{"compound": "ZrO₂ (Pca2₁) doped with Ti at 6.25% of the cation sublattice", "system": "Zr₃₀Ti₂O₆₄ SQS supercell, one configuration, matched to the polar phase's (111) plane at -3% biaxial strain, own lowest-energy orientation", "method": "r2SCAN+rVV10", "mean atomic charge of Ti from Bader analysis [e]": 2.35, "mean atomic charge of Zr from Bader analysis [e]": 2.68, "mean atomic charge of O from Bader analysis [e]": -1.33}
{"compound": "InGaZnO₄", "space_group": "No. 10", "system": "Vac_{Zn}, Ga and Zn arranged in rows, -1 charge state, total spin 1/2, symmetry close to Cs", "method": "PBEsol on HSE06 geometries", "remark": "this charge is never the stable one", "net unpaired spin on all gallium atoms combined [electrons]": -0.01, "net unpaired spin on all indium atoms combined [electrons]": -0.01, "net unpaired spin on all oxygen atoms combined [electrons]": 0.97, "net unpaired spin on all zinc atoms combined [electrons]": 0.04}
{"compound": "amorphous RuO₂ film on Ru(0001) bearing 3.8 OH/nm² (model of the native oxide on Ru)", "system": "MoF6 adsorbed, slab cell with a surface area of 1.57 nm²", "method": "optB88-vdW//r2SCAN+rVV10", "remark": "not checked against measurements; a structure isn't fully relaxed; its electronic state is in doubt; one patch of a glass that a learned potential made; the reference surface relaxed to a lower form", "adsorption energy of the intact molecule, negative when bound [eV]": -1.35}
{"compound": "Br-covered Pt(111) at a coverage of 3.7 Br atoms/nm², starting from the clean surface", "system": "A = 0.80 nm² per surface cell", "method": "r2SCAN+rVV10", "remark": "from a provisional projection; r2SCAN+rVV10's magnetism here may be an artefact", "mean ICOHP of the intact Pt–Pt back bonds before modification, for surface Pt bonded to 1 Br of the added atoms [eV]": -1.08, "mean ICOHP per intact Pt–Pt back bond in the modified surface, surface Pt carrying 1 added Br [eV]": -1.03}
{"compound": "a shorted capacitor of polar (Pca21) ZrO2 (001) between Si-ended CoSi2(001) electrodes", "system": "8 cation planes thick, fluorite-type CoSi2 strained to fit the film, abrupt single-domain model, polarization counted from cubic fluorite", "method": "PBEsol with a finer k-mesh on r2SCAN+rVV10 geometries", "remark": "the same calculation in r2SCAN+rVV10 missed its lab check; includes any change in the interface's bonding", "change in electron barrier height on polarisation reversal (pointing away from the electrode minus towards it) [eV]": 0.01}
{"compound": "elementary step SiCl₃* → SiCl₂* + Cl* on Si-terminated MoSi₂(101̄1) (hexagonal phase)", "method": "rev-vdW-DF2", "remark": "this method missed its lab check; the saddle is mainly another motion than the bond's breaking", "barrier height from the adsorbed reactant to the transition state [eV]": 0.33}
{"compound": "polar orthorhombic (Pca21) HfO₂ with Gd on 12.5% of the cation sites and Nb on 12.5% of the cation sites", "system": "stress-free, single Hf₂₄Gd₄Nb₄O₆₄ special quasirandom structure, collective polarization reversal through the Pbcm intermediate with oxygen crossing the cation planes", "method": "HSE06 on r2SCAN+rVV10 geometries", "remark": "4f levels left out", "theoretical electronic band gap (at the transition state) [eV]": 4.52}
{"compound": "LiPdAl2", "space_group": "Fm-3m", "method": "PBEsol + Boltzmann transport with electron-phonon scattering", "remark": "the same calculation in r2SCAN missed its lab check", "phonon-limited electrical resistivity at 295 K [μΩ·cm]": 5.74, "electron mean free path at 295 K, ρλ/ρph [nm]": 18.6}
{"compound": "amorphous Si₃N₄ film surface with NH₂ and NH site densities of 4.3 and 4.3 nm⁻², respectively", "system": "Hf(NO3)4 adsorbed on a full inhibitor layer of acetic acid (bound by AcOH + NH2* → C2H3O2* + NH3; 4.3 per nm²), in-plane cell area 1.16 nm², pressure of the gas 10 Pa", "method": "transition-state theory on rev-vdW-DF2//r2SCAN+rVV10", "remark": "not checked against measurements; one patch of a glass that a learned potential made; the slab has a lower form; with estimated vibrations", "log10(equilibrium coverage) of the molecularly adsorbed species at 250 °C, as a fraction of sites and with reactions neglected": -6.7}
{"compound": "non-crystalline SiO₂ with 4.1 surface OH per nm²", "system": "reaction O-SiH2(NEt2)* → O-SiH2(NHEt)* + CH2=CH2 (alkene elimination; following O-H* + SiH2(NEt2)2 → O-SiH2(NEt2)* + HNEt2; the grafted Si is bonded to one O of the surface), lateral cell area of 1.45 nm²", "method": "ωB97M-V//r2SCAN+rVV10 with a CCSD(T) cluster correction", "remark": "not checked against measurements; one patch of a glass that a learned potential made", "ΔE_rxn (separated products) [eV]": 0.97, "reaction energy, final state = products on the surface before desorption [eV]": 0.83, "desorption energy of the gas-phase product [eV]": 0.14}
{"compound": "the reactant complex of the gas-phase reaction SiCl3(CH2CH2CH3) + SiF(OH)(OSiH3)2 → SiCl2(CH2CH2CH3)(OSiF(OSiH3)2) + HCl", "system": "singlet; second reactant: a molecular model of a silanol beside a fluoride; surface modeled: silica", "method": "PW6B95-D3(BJ)//ωB97X-D3(BJ)", "remark": "not checked against measurements", "relative enthalpy at 298 K (vs. separated reactants) [kJ mol⁻¹]": -31.0}
{"compound": "fluorinated α-Al2O3(0001), with 10.2 F per nm²", "system": "reaction AlI* + F* + SiI4(g) → AlI2* + SiFI3(g) at a top Al atom (originally bonded to 3 F and 3 O), in a rebuilt form of the surface, 1.37 nm² cell", "method": "RPBE//r2SCAN+rVV10", "remark": "not checked against measurements; a state may be metastable; the starting site has a lower form; the surface has many rebuilt forms, and lower ones may exist", "reaction energy of the ligand's uptake [eV]": -0.04}